First-principles data

1. tetragonal Sc$_3$Ir$_4$ [I4/mmm], without spin polarization: DFT-r2SCAN density 13.18 g/cm³, cohesive energy 6.59 eV/atom, states at Fermi level 0.361 per eV per atom
2. tetragonal Mn$_2$Co$_2$C [P4/mmm]: DFT-r2SCAN density 7.08 g/cm³, energy above competing phases 176 meV/atom, cohesive energy 4.68 eV/atom, states at Fermi level 0.42 per eV per atom
3. hexagonal KMnP [P6$_3$/mmc]: DFT-r2SCAN density 2.68 g/cm³, energy above competing phases 220 meV/atom, cohesive energy 2.97 eV/atom
4. orthorhombic ordered Ge$_{0.5}$Si$_{0.5}$Se$_2$ [Pmna]: r²SCAN+rVV10 density 4.35 g/cm³, energy above competing phases 13 meV/atom, cohesive energy 3.67 eV/atom
5. rhombohedral BiInTe$_2$ [R$\bar{3}$m]: rev-vdW-DF2 density 7.16 g/cm³, energy above competing phases -13 meV/atom, states at Fermi level 0.02 per eV per atom
6. CdCl2-type NiCl$_2$: r²SCAN+U+rVV10 density 3.60 g/cm³, energy above competing phases -432 meV/atom; vs measured: density 3.55 g/cm³
7. HfTiMnC [I4mm]: DFT-r2SCAN density 8.64 g/cm³, energy above competing phases 111 meV/atom, cohesive energy 6.00 eV/atom, states at Fermi level 0.54 per eV per atom
8. orthorhombic SrTi$_3$Ag$_5$ [Cmcm]: DFT-r2SCAN density 7.00 g/cm³, energy above competing phases 21 meV/atom, cohesive energy 3.47 eV/atom, states at Fermi level 0.37 per eV per atom
9. Pt3Ag3C4 [P-3], no spin: DFT-r2SCAN density 13.14 g/cm³, cohesive energy 5.46 eV/atom, states at Fermi level 0.269 per eV per atom
10. hexagonal CoFeIn$_2$GaO$_7$ [P6$_3$mc]: r²SCAN+U density 6.20 g/cm³, energy above competing phases 20 meV/atom
11. Nb4P3N [P-31m]: r²SCAN+rVV10 density 6.76 g/cm³, energy above competing phases 104 meV/atom, cohesive energy 6.41 eV/atom, states at Fermi level 0.20 per eV per atom
12. trigonal GaSi$_3$ [P$\bar{3}$]: DFT-r2SCAN density 3.12 g/cm³, energy above competing phases 31 meV/atom, cohesive energy 4.18 eV/atom, states at Fermi level 0.06 per eV per atom
13. orthorhombic BaSrInF$_7$ [Pnma]: DFT-r2SCAN density 5.26 g/cm³, cohesive energy 4.93 eV/atom
14. Ba3MoS6 [C2]: DFT-r2SCAN density 4.12 g/cm³, energy above competing phases 78 meV/atom, cohesive energy 4.63 eV/atom
15. orthorhombic Ca$_3$Ag$_4$Au$_3$ [Pnma]: DFT-r2SCAN density 8.59 g/cm³, energy above competing phases 26 meV/atom, cohesive energy 3.29 eV/atom, states at Fermi level 0.34 per eV per atom
16. orthorhombic ZnRh$_2$SiS$_6$ [Imma]: DFT-r2SCAN density 4.60 g/cm³, energy above competing phases -5 meV/atom, cohesive energy 4.22 eV/atom
17. MgNb2O6 [P42/mnm], no spin: DFT-r2SCAN density 4.95 g/cm³, cohesive energy 6.47 eV/atom; vs measured: MgNb2O6 (columbite, Pbcn): density 5.04 g/cm³
18. BeB2N2 [Pnnm]: DFT-r2SCAN density 2.82 g/cm³, energy above competing phases 614 meV/atom, cohesive energy 5.69 eV/atom
19. hexagonal Al$_2$B$_5$ [P6$_3$/mmc]: DFT-r2SCAN density 2.85 g/cm³, energy above competing phases 214 meV/atom, cohesive energy 5.30 eV/atom, states at Fermi level 0.16 per eV per atom
20. monoclinic MnInO(AsO$_4$) [C2/c]: DFT-r2SCAN density 5.02 g/cm³, energy above competing phases 58 meV/atom, cohesive energy 4.52 eV/atom
21. LaMnAlO4 [P3]: r²SCAN+U density 5.73 g/cm³
22. monoclinic WFeBi$_2$ [Cm]: r²SCAN+rVV10 density 11.05 g/cm³, energy above competing phases 79 meV/atom, cohesive energy 4.52 eV/atom, states at Fermi level 0.33 per eV per atom
23. rhombohedral NbMn$_4$Ga$_2$C$_3$ [R$\bar{3}$m]: DFT-r2SCAN density 7.08 g/cm³, energy above competing phases 48 meV/atom, cohesive energy 5.01 eV/atom, states at Fermi level 0.36 per eV per atom
24. trigonal GeBN$_2$Cl [P3]: r²SCAN+rVV10 density 3.12 g/cm³, energy above competing phases 98 meV/atom, cohesive energy 5.09 eV/atom
25. hexagonal ScMnSi [P$\bar{6}$2m]: DFT-r2SCAN density 4.30 g/cm³, energy above competing phases 8 meV/atom, cohesive energy 4.65 eV/atom, states at Fermi level 0.56 per eV per atom; vs measured: density 4.44 g/cm³ (Fe2P type, X-ray density, X-ray diffraction)
26. orthorhombic Ho$_4$Ga$_2$AlSi$_2$ [Cmcm]: DFT-r2SCAN density 7.51 g/cm³, energy above competing phases 37 meV/atom, states at Fermi level 0.45 per eV per atom
27. hexagonal Ni$_3$Ta$_7$O$_{19}$ [P6$_3$/m]: DFT-r2SCAN density 8.59 g/cm³, energy above competing phases 122 meV/atom, cohesive energy 6.89 eV/atom
28. cubic Fe$_5$S$_8$ [P4$_3$32]: r²SCAN+rVV10 density 3.81 g/cm³, energy above competing phases 134 meV/atom, cohesive energy 4.21 eV/atom, states at Fermi level 0.36 per eV per atom
29. C16 Zr$_2$Ni: DFT-r2SCAN density 7.29 g/cm³, cohesive energy 5.65 eV/atom, states at Fermi level 0.945 per eV per atom; vs measured: density 7.234 g/cm³ (single crystal, 293 K)
30. CuFeO(OH)2F [P21/m]: r²SCAN+U+rVV10 density 4.19 g/cm³, energy above competing phases 61 meV/atom
31. rhombohedral WNi$_3$P$_5$ [R3m]: r²SCAN+rVV10 density 7.03 g/cm³, energy above competing phases 100 meV/atom, cohesive energy 4.93 eV/atom, states at Fermi level 0.41 per eV per atom
32. monoclinic MgV$_4$O$_5$ [C2/m]: r²SCAN+U density 4.59 g/cm³, energy above competing phases 181 meV/atom